Crystal; System; Method; Result
the intermediate in the aqueous cleavage of the Si-Br bond of Si(SiH3)3-Br (a cluster model of silicon after a halogen's etch) by F⁻; "1 further explicit water, etchant at 1 mol/L, associative path; at this point: adduct"; B3LYP-D4/C-PCM; "r(Si–Br_leaving) 2.943 angstrom; Si–F distance to the incoming group 1.716 angstrom; angle between the newly formed bond and the leaving-group bond 180 degrees"
the gas-phase protolysis SiBr4 + CH3CH(CH3)OH → SiBr3OCH(CH3)2 + HBr; -; ωB97X-D3(BJ); "distance between the Si and Br atoms of the reacting bond in the first reactant 2.18 angstrom; Si–Br Mayer bond order in the first reactant (reacting bond) 1.26; first reactant's Hirshfeld charge on silicon 0.25 e; reacting H-O bond distance in reactant 2 0.96 angstrom; Mayer bond index for the H-O bond that reacts in the second reactant 0.98"
the gas-phase protolysis SiBrI3 + HI → SiI4 + HBr; -; ωB97X-D3(BJ); "distance between the Si and Br atoms of the reacting bond in the first reactant 2.19 angstrom; Si–Br Mayer bond order in the first reactant (reacting bond) 1.23; first reactant's Hirshfeld charge on silicon 0.18 e; reacting H-I bond distance in reactant 2 1.61 angstrom; Mayer bond index for the H-I bond that reacts in the second reactant 0.99"
TS for the homogeneous vapor-phase exchange of ligands that converts WHBr4 and SiH4 into WH2Br3 and SiH3Br; on the S = 1/2 spin surface; ωB97X-V; "bond-forming Si···Br distance 2.54 angstrom; Si–Br Mayer bond order (forming bond) 0.61"